DFT results

r²SCAN on r²SCAN+rVV10 geometries gives a surface Al atom (bonded to 4 O; 3.1 Å below the adsorbate-free surface's top heavy atom) beside reacted Mo(NMe2)4 (turned into C8H25MoN4 (with H from the slab, on O)) on amorphous Al2O3 with a surface OH density of 7.2 nm⁻² (coverage 0.90 per nm²) (remark: one small patch, and a learned potential made the glass; the surface is metastable, as it has a lower form; other products may be lower) a ground-state partial charge on Al from Bader analysis of 2.48 e and a Bader atomic charge q(Al) in the core-hole final state, hole charge counted of 2.93 e.